Q: What does HSE06 give for a F interstitial defect next to a Mn-on-Ga substitution in wurtzite gallium nitride (space group #186) (charge -1, spin 2, about Cs symmetry, nucleus: Ga with 4 N at 1.89 to 1.96 Å, 3.23 Å from the atom with the most spin, mean of 2 alike) (remark: the isotropic part lacks core polarization)?
A: The Fermi contact term for ⁶⁹Ga is 8.84 MHz and the b(⁶⁹Ga) (axial hf term, A∥ = a + 2b) is 0.73 MHz.